DFT results

HSE06 run on ordered Cd0.2Zn0.8Se0.4Te0.6 in R3m, rhombohedral, -2% uniaxial strain parallel to [1-100] finished: mean transverse strain ε_trans = 0.578 %
r2SCAN run on hexagonal diamond Si, +1% uniaxial strain parallel to [0001] finished: mean transverse strain ε_trans = -0.134 %
PBEsol run on Bi2O2Se in I4/mmm, tetragonal, +1% uniaxial strain parallel to [001] finished: mean transverse strain ε_trans = -0.189 %
r2SCAN run on Al6P3AsSb2 in P3m1, trigonal, +1% uniaxial strain parallel to [0001] finished: mean transverse strain ε_trans = -0.187 %
r2SCAN run on rubidium scandium oxide (RbScO2) in P63/mmc, hexagonal, +2% uniaxial strain parallel to [1-100] finished: mean transverse strain ε_trans = -0.396 %
r²SCAN+D3(BJ) run on β-GaS, -0.75% uniaxial strain parallel to [0001] finished: mean transverse strain ε_trans = 0.052 %
PBEsol run on ordered Ga0.75Al0.25As0.5Sb0.5 in R3m, rhombohedral, -2% uniaxial strain parallel to [1-100] finished: mean transverse strain ε_trans = 0.544 %
r2SCAN run on gallium aluminum nitride (GaAl2N3) in I-4m2, tetragonal, -1.5% uniaxial strain parallel to [001] finished: mean transverse strain ε_trans = 0.530 %